{"formula": "La₃YBi₄", "sg": "Cmmm", "xc": "HSE", "density of states within about 0.2 eV of the Fermi level [states/eV per atom]": 0.084}
{"formula": "YZr₂Al", "sg": "P4/mmm", "xc": "HSE12", "density of states within about 0.2 eV of the Fermi level [states/eV per atom]": 0.681, "shear modulus (Hill average) [GPa]": 45.75, "Young's modulus (Hill average) [GPa]": 115.3, "elastic constant C11 [GPa]": 134.5, "elastic constant C12 [GPa]": 67.68, "elastic constant C13 [GPa]": 52.58}
{"formula": "K2NiF4-type Sr₂VO₄", "case": "+0.8% equibiaxial strain in (100)", "xc": "mBEEF", "density of states within about 0.2 eV of the Fermi level [states/eV per atom]": 0.278, "spin polarisation near the Fermi level [%]": 99.75, "largest spin moment on one atom [μB]": 1.055}
{"formula": "MgScZr₂N", "sg": "P4/mmm", "case": "with the lattice vectors of MgScTi₂N", "xc": "DFT-LDA", "density of states within about 0.2 eV of the Fermi level [states/eV per atom]": 0.463}
{"formula": "CaPtAs", "sg": "P6̄m2", "case": "with the lattice vectors of LaPtAs", "xc": "BLYP", "density of states within about 0.2 eV of the Fermi level [states/eV per atom]": 0.489, "mean Fermi velocity [10⁵ m/s]": 5.730}
{"formula": "AlB2-type NbB2", "sg": "P6/mmm", "case": "-1.6% biaxial strain in the (10-10) plane", "xc": "rev-vdW-DF2", "density of states within about 0.2 eV of the Fermi level [states/eV per atom]": 0.334, "mean Fermi velocity [10⁵ m/s]": 8.373, "energy relative to the unstrained cell [meV/atom]": 9.403, "mean in-plane stress, positive in tension [GPa]": -10.40}
{"formula": "MoCuAl", "sg": "Imma", "xc": "DFT-LDA", "density of states within about 0.2 eV of the Fermi level [states/eV per atom]": 0.474}
{"formula": "HfVCN", "sg": "P6̄m2", "xc": "DFT-LDA", "remark": "doubtful: the average over energy may be far from the value at the Fermi level itself, and can even change the other way", "density of states within about 0.2 eV of the Fermi level [states/eV per atom]": 0.169}
{"formula": "Ga3PSb2", "sg": "P3m1", "xc": "HSE", "density of states within about 0.2 eV of the Fermi level [states/eV per atom]": 0.019}
{"formula": "W₂Al", "sg": "I4/mmm", "case": "with the lattice vectors of V₂Al", "xc": "rev-vdW-DF2", "density of states within about 0.2 eV of the Fermi level [states/eV per atom]": 0.821, "mean Fermi velocity [10⁵ m/s]": 3.400}
{"formula": "L12-ordered Au₃Cu", "case": "+2% equibiaxial strain in (110)", "xc": "GGA-PBEsol", "remark": "doubtful: the k-mesh, or the interpolation on it, may be too coarse", "density of states within about 0.2 eV of the Fermi level [states/eV per atom]": 0.323, "mean Fermi velocity [10⁵ m/s]": 8.306}
{"formula": "LuSc₂InN", "sg": "P4/mmm", "xc": "HSE", "density of states within about 0.2 eV of the Fermi level [states/eV per atom]": 0.386}
{"formula": "MnCo₅", "sg": "P6̄2m", "xc": "optB88-vdW", "remark": "doubtful", "density of states within about 0.2 eV of the Fermi level [states/eV per atom]": 1.262, "spin polarisation near the Fermi level [%]": -15.95, "largest spin moment on one atom [μB]": 1.890}
{"formula": "Sr₂RuGa", "sg": "R3m", "case": "(0001)-plane biaxial strain: +1.5%, cell clamped out of plane", "xc": "r²SCAN", "density of states within about 0.2 eV of the Fermi level [states/eV per atom]": 0.795, "mean Fermi velocity [10⁵ m/s]": 3.868, "energy relative to the unstrained cell [meV/atom]": 5.174, "mean in-plane stress, positive in tension [GPa]": 1.601}
{"formula": "Pb₃Ge₅", "sg": "Amm2", "xc": "PBEsol+SOC", "density of states within about 0.2 eV of the Fermi level [states/eV per atom]": 0.155}
{"formula": "WAl₂", "sg": "Cmcm", "case": "at 6 GPa", "xc": "GGA-PBEsol", "density of states within about 0.2 eV of the Fermi level [states/eV per atom]": 0.265}
{"formula": "Ta₂W₃Mo₂", "sg": "R3̄m", "xc": "HISS", "density of states within about 0.2 eV of the Fermi level [states/eV per atom]": 0.279}
{"formula": "HfZr₄Zn", "sg": "P4/mmm", "xc": "TM", "density of states within about 0.2 eV of the Fermi level [states/eV per atom]": 1.288}
{"formula": "WCoIrRh", "sg": "I-4m2", "xc": "GGA-PBEsol", "density of states within about 0.2 eV of the Fermi level [states/eV per atom]": 0.786, "mean Fermi velocity [10⁵ m/s]": 3.601, "spin polarisation near the Fermi level [%]": -16.01, "shear modulus (Hill average) [GPa]": 166.9, "Young's modulus (Hill average) [GPa]": 425.7, "elastic constant C11 [GPa]": 454.9}
{"formula": "Ta6O", "sg": "C2/m", "case": "at 20 GPa", "xc": "r²SCAN", "density of states within about 0.2 eV of the Fermi level [states/eV per atom]": 0.461}
{"formula": "NbRu2Al", "sg": "Fm-3m", "xc": "DFT-LDA", "density of states within about 0.2 eV of the Fermi level [states/eV per atom]": 0.083}
{"formula": "LaRhGe", "sg": "P6̄m2", "case": "with the lattice vectors of LaNiGe", "xc": "vdW-DF-cx", "density of states within about 0.2 eV of the Fermi level [states/eV per atom]": 0.885, "mean Fermi velocity [10⁵ m/s]": 3.495}
{"formula": "CuAl7", "sg": "Pmmm", "xc": "GGA-PBEsol", "remark": "doubtful", "density of states within about 0.2 eV of the Fermi level [states/eV per atom]": 0.381}
{"formula": "LiO8", "sg": "Cm", "case": "at 1.5 GPa", "xc": "r2SCAN+D3(BJ)", "density of states within about 0.2 eV of the Fermi level [states/eV per atom]": 0.260}